Simulation summary

Within PBEsol, the (1 0 0) surface plane of Rb2AgBiCl6 in I4/m (11.0 Å film) is found to have a conduction band minimum below the vacuum level of 3.96 eV. Within r2SCAN, the (0 0 1) surface plane of MnAu5Cu6 in Immm (11.8 Å film) is found to have an average distance from each atom to its closest neighbor of 2.647 angstrom, a distance between the top and bottom atomic planes of the slab of 10.05 angstrom and a smallest interatomic separation of 2.605 angstrom.